[vdW-DF2] Y2CrMnO6 in P21/c, neutral Mn-on-Y antisite, 40-atom cell, from the pure elements (remark: not the ground state; doubtful: it includes the strain energy of another functional's geometry): formation energy = 5.30 eV
[r²SCAN] RhCo2 in Fd-3m, neutral Rh antisite on the Co site, Co-rich limit, 24-atom supercell: formation energy = 0.91 eV
[GGA-PBEsol] In4Ga3Sb7 in R3, neutral Sb self-interstitial, 28-atom supercell, referenced to the pure elements (remark: doubtful): formation energy = 2.48 eV
[GGA-PBEsol] ZnAl5S8 in I-4m2, neutral S monovacancy (next to 3 Al and 1 Zn), 28-atom supercell, referenced to the pure elements: formation energy = 3.44 eV
[SOGGA11] BrCl in Cmcm, neutral Br vacancy, 32-atom cell, Br-rich (remark: doubtful: it includes the strain energy of another functional's geometry): formation energy = -0.72 eV
[GGA-PBEsol] Ti3NbC2N2 in Cmmm, neutral N antisite on the C site, 32-atom supercell, referenced to the pure elements: formation energy = -1.63 eV
[PBEsol+D3(BJ)] BiIn2SbTe6 in Cm, neutral Cu interstitial defect, 30-atom supercell, referenced to the pure elements (remark: doubtful: it includes the strain energy of another functional's geometry): formation energy = 0.27 eV
[r²SCAN+D3(BJ)] ZrMoN2 in R-3, neutral Zr monovacancy (site 2 of 2), 48-atom supercell, referenced to the pure elements: formation energy = 4.71 eV
[SevenNet-l3i5 (machine-learned potential)] CoAg4Al3 in R3m, neutral Al-on-Ag antisite (site 1 of 4), 32-atom cell, from the pure elements: formation energy = 0.32 eV
[rev-vdW-DF2] Ti6AlAs2 in P31m, neutral Al antisite on the As site, 27-atom supercell, referenced to the pure elements (remark: doubtful: it includes the strain energy of another functional's geometry): formation energy = 2.23 eV
[GGA-PBEsol] ScIn2AlN4 in R-3m, neutral O interstitial defect, 32-atom supercell, referenced to the pure elements: formation energy = 0.42 eV
[LAK] In2GaAlAs4 in R3m, neutral Ga antisite on the Al site, 32-atom supercell, referenced to the pure elements (remark: doubtful: it includes the strain energy of another functional's geometry): formation energy = 0.21 eV
[MACE-MPA-0 (machine-learned potential)] CdZnTe2 in P1, neutral Zn vacancy (site 2 of 4), 32-atom cell, from the pure elements: formation energy = 1.74 eV
[HSE06] RbGeSbBr6 in P312, neutral Li interstitial defect, 27-atom supercell, referenced to the pure elements (remark: doubtful: the cell's symmetry or starting geometry may have kept it from a lower structure): formation energy = -0.80 eV
[HSE06] Y8CSe3S4 in R-3m, neutral S monovacancy (site 2 of 2), 32-atom supercell, referenced to the pure elements (remark: doubtful: it includes the strain energy of another functional's geometry): formation energy = 4.60 eV
[MACE-MPA-0 (machine-learned potential)] Zn3Al2Te6 in R3, neutral Zn monovacancy, 33-atom supercell, referenced to the pure elements: formation energy = 1.55 eV